DFT results

(111) C15 ZrW2 surface | r²SCAN | surface energy per unit area 3.25 J m-2
(210) beta-calcium tetraborate surface | r²SCAN | surface energy per unit area 1.21 J m-2
(110) Pt5Ga3 surface (#65) | r²SCAN | surface energy per unit area 1.21 J m-2
(11-20) Ti3NbO6 surface (#146) | r²SCAN | surface energy per unit area 1.49 J m-2
(110) cubic tin(II) tungstate surface | r2SCAN+U+rVV10 | surface energy per unit area 0.41 J m-2
Y2W5O2 (I4/mmm), (107) surface | r2SCAN+rVV10 | surface energy per unit area 2.83 J m-2
(10-1) Sr8InSn7O24 surface (#2) | r²SCAN | surface energy per unit area 1.34 J m-2
(001) orthorhombic cupric telluride surface | r2SCAN+rVV10 | surface energy per unit area 0.18 J m-2
(11-22) alpha-titanium surface | r²SCAN | surface energy per unit area 2.27 J m-2 [measured: Ti (P63/mmc): mean surface energy = 1.7 J/m²]
RbAuSe (Cmcm), (100) surface | r2SCAN+rVV10 | surface energy per unit area 0.28 J m-2
(001) Ti2TcAl surface (#51) | r²SCAN | surface energy per unit area 1.88 J m-2
(100) Hg5In2Te8 surface (#119) | r2SCAN+rVV10 | surface energy per unit area 0.32 J m-2
MgZrRu2 (Fm-3m), (310) surface | r²SCAN | surface energy per unit area 2.05 J m-2
(111) BaAu2Te2 surface (#69) | r2SCAN+rVV10 | surface energy per unit area 0.37 J m-2
(20-23) VNi2Be surface (#194), NM calculation | GGA-PBEsol | surface energy per unit area 2.64 J m-2
(22-1) Ag4PbMg13In2Te20 surface (#1) | r2SCAN+rVV10 (remark: may be polar) | surface energy per unit area 0.45 J m-2
(110) Sn2Nb2O7 surface (#122) | r²SCAN (remark: perhaps lowered by a distortion) | surface energy per unit area 0.50 J m-2
(001) Mn9Cu2Al5 surface (#99) | r²SCAN | surface energy per unit area 1.63 J m-2
CsMgBi (P63/mmc), (0001) surface | r2SCAN+rVV10 | surface energy per unit area 0.33 J m-2
(0001) BiMg2TaO6 surface (#146) | r²SCAN | surface energy per unit area 1.13 J m-2
(120) CdIn2GeP4 surface (#31) | r2SCAN+rVV10 | surface energy per unit area 0.76 J m-2
(100) Zn7PdTa16O48 surface (#12) | r²SCAN (remark: may be polar) | surface energy per unit area 1.21 J m-2
(001) zinc hexathiohypodiphosphate surface (#12) | r²SCAN | surface energy per unit area 0.03 J m-2
Ti5Si3C (P63/mcm), (10-10) surface | r²SCAN | surface energy per unit area 2.14 J m-2